First-principles data

A (1 1 1)-oriented surface of cesium vanadium nitride (CsVN2) in Fd-3m was studied in DFT (r2SCAN), where its surface energy equals 1.12 J/m².
Within DFT (r2SCAN), intermetallic RhGa3 (1 1 0) in Cmcm is found to have a surface energy of 1.04 J/m².
The (11-20) surface of BiSn4PTe4 in R3m was studied in DFT (r2SCAN), where its surface energy equals 0.31 J/m².
A (1 0 2)-oriented surface of molybdenum technetium silicide (Mo2TcSi) in P42/mmc was studied in DFT (r2SCAN), where its surface energy equals 2.71 J/m².
Within r²SCAN+rVV10, Cs4Te2Se3S (1 1 0) in Pm is found to have a surface energy of 0.27 J/m².
Within DFT (r2SCAN), AlSi3C3N (1 2 2) in Pmm2 is found to have a surface energy of 2.88 J/m².
BaSi(PO4)2 (1 1 -2) in C2/m was studied in DFT (r2SCAN), where its surface energy equals 0.68 J/m².
Within r²SCAN+rVV10, LuHf3NiRh3Bi4 (11-23) in R3m (spin-paired calculation) (remark: may be polar) is found to have a surface energy of 1.76 J/m².
Within r²SCAN+rVV10, K2CdGeSe4 (0 1 2) in Pca21 is found to have a surface energy of 0.35 J/m².
Within DFT (r2SCAN), the (10-12) surface of epsilon-NbN in P63/mmc is found to have a surface energy of 1.84 J/m².
xenotime YPO4 (1 0 0) was studied in r²SCAN+rVV10, where its surface energy equals 0.92 J/m².
Within DFT (r2SCAN), intermetallic WRe (1 1 4) in P4/nmm is found to have a surface energy of 3.41 J/m².
Within r²SCAN+rVV10, a (11-23)-oriented surface of thallium lead fluoride (TlPbF3) in R3m (remark: perhaps lowered by a distortion) is found to have a surface energy of 0.32 J/m².
Within DFT-PBEsol, Mg3SiN (3 1 0) in Pm-3m is found to have a surface energy of 1.00 J/m².
Within DFT (r2SCAN), a (1 0 0)-oriented surface of barium palladium oxide (BaPd2O3) in I41/amd (remark: may be polar) is found to have a surface energy of 1.19 J/m².
A (0 1 0)-oriented surface of palladium platinum phosphide (PdPtP4) in P21/c was studied in r²SCAN+rVV10, where its surface energy equals 1.63 J/m².
GaGeSi3As (0 0 1) in P212121 was studied in DFT (r2SCAN), where its surface energy equals 1.11 J/m².
Within r²SCAN+rVV10, the (21-30) surface of ZrNi2Be3 in P6/mmm is found to have a surface energy of 2.77 J/m².
Within DFT (r2SCAN), the (211) surface of Na3(CN2)(N3) in Pm-3m (remark: may be polar) is found to have a surface energy of 0.53 J/m².
A (10-12)-oriented surface of yttrium zirconium nitride (Y2ZrN3) in P-3m1 was studied in DFT (r2SCAN), where its surface energy equals 1.27 J/m².
A (02-21)-oriented surface of nickel telluride (NiTe) in R3m (spin-paired calculation) was studied in DFT (r2SCAN), where its surface energy equals 0.54 J/m².
Within DFT (r2SCAN), a (0 0 1)-oriented surface of gallium oxide (GaO) in Imm2 (remark: may be polar) is found to have a surface energy of 1.12 J/m².
Within DFT (r2SCAN), a (11-20)-oriented surface of hafnium tin oxide (HfSnO3) in R3m is found to have a surface energy of 0.97 J/m².
The (11-23) surface of ZnBe4Te5 in R3m was studied in r²SCAN+rVV10, where its surface energy equals 0.64 J/m².